RuNb₃O₈ (No. 71) by DFT-r2SCAN (remark: doubtful) => ⟨d_NN⟩ (Ru site, 6-fold coordination) 2.070 Å
W₂TiRuO₈ (No. 8) by DFT-r2SCAN => ⟨d_NN⟩ (Ru site, 6-fold coordination) 2.043 Å